Formula	System	Theory	Ge-Cl bond length of the newly formed bond in the product [Å]
Ge(100)-(2×1), with one H on each dimer atom	reaction Ge-H* + Si2Cl6 → Ge-Cl* + SiH(SiCl3)Cl2 (ligand's swap with surface hydrogen; SiCl3 = trichlorosilyl), 1.28 nm² cell	r2SCAN+rVV10	2.19